HSE06 gives a complex of a substitutional Al impurity at the Hf site and a substitutional Ti impurity at the Hf site in ferroelectric orthorhombic hafnium oxide (remark: Al_Hf–Ti_Hf(-8) may not be converged; some electrons of Al_Hf–Ti_Hf(-8) may be the host's own) a transition level above valence band (-3/-8) of 5.99 eV and a transition level below conduction band (-3/-8) of 0.10 eV.
r²SCAN predicts that a neutral Bi-site vacancy in Tb2BiO2 [No. 139] (μ_Bi at the Bi-rich limit) has a formation energy of 1.14 eV.
HSE06 gives migration of the Ga interstitial in zinc-blende aluminum arsenide (singly positive) a migration barrier (in all three dimensions) of 1.36 eV.
r²SCAN predicts that the (001) surface of Sr2PO3N [Pnma] (ending in Sr over 2 O, from the bulk band edges) has an ionization energy of 3.34 eV.
r2SCAN+rVV10 predicts that a dilute Mg solute in pyrite-type platinum dibismuthide [No. 205] (remark: it replaces Bi; with a chemical potential of -0.26 eV for the replaced atom) has a heat of solution from its element of 0.03 eV.
r2SCAN with HSE06 band edges predicts that a Lu self-interstitial in Lu2Si2O7 (lutetium pyrosilicate) [No. 12] (in the growth regime where the defect forms most readily) (remark: further charges may be stable) has a formation energy with Fermi level at valence band top (charge +3) of -7.95 eV, a formation energy with Fermi level at valence band top (charge +2) of -3.70 eV and a formation energy with Fermi level at valence band top (charge +1) of 1.41 eV.
r2SCAN+rVV10 gives a random alloy of (Bi0.75Ru0.25)2Te3 [No. 166] a volume of 31.8 Å³ per atom.
r2SCAN with HSE06 band edges gives a substitutional N impurity at the O site in Aurivillius-phase Bi2W2O9 [No. 60] (8d site (0.09, 0.47, 0.99), growth conditions most favorable to the defect) a formation energy with Fermi level in mid gap of 2.72 eV.
r²SCAN predicts that diffusion of the Ta_Co-V_Co complex in fluorite-type cobalt disilicide has a migration barrier (in all three dimensions) of 2.75 eV and a top of the highest hop in which the guest moves of 2.26 eV.
r²SCAN gives the (10-10) surface of Zr2Fe3Ge [P63/mmc] (ending in half a plane of Ge over 2 Fe) a surface energy of 2.22 J/m².
r²SCAN gives the (10-10) surface plane of Ba3SrNb2O9 [No. 176] (top layer 2 Ba (out of Ba2Nb2), then 2 O, O, O, 2 Nb (out of Ba2Nb2) and 2 O) a filled surface states above valence top of 0.31 eV and a tensile surface stress averaged over directions of 0.6 N/m.
r²SCAN gives the (101) surface of Al2GeSe [I-42d] (ending in half a plane of Al over Ge and, on the other side, ending in half a plane of Al over Se) a mean surface energy of 0.90 J/m², a filled surface states above valence top of 0.28 eV, an empty surface states below conduction bottom of 0.25 eV and a mean tensile surface stress averaged over directions of 1.1 N/m.
r2SCAN+rVV10 with HSE06 band edges gives Nd on Cd's site in AgCuCdGeSe4 [I-4] (in the growth that favours it most) a formation energy with Fermi level in mid gap of 1.28 eV.
r²SCAN gives the (010) surface of Ti3Rh5 [Pbam] (ending in TiRh over Rh and, on the other side, ending in Rh over Ti) a mean surface energy of 2.42 J/m² and a mean tensile surface stress averaged over directions of 2.3 N/m.
r2SCAN+rVV10 predicts that LiBiO2 [No. 129] has an exfoliation energy of 25.3 meV/Å², an exfoliation energy of 37 meV/atom, a layer ionisation energy of 4.51 eV and a layer electron affinity of 2.89 eV.
r2SCAN with HSE06 band edges gives a Si-site vacancy in BaY2Si2O7F2 [No. 2] (crystallographic site 2i, (x, y, z) = (0.27, 0.93, 0.22)) (remark: further charges may be stable) an emission width at 300 K (hole capture at charge -4) of 0.61 eV.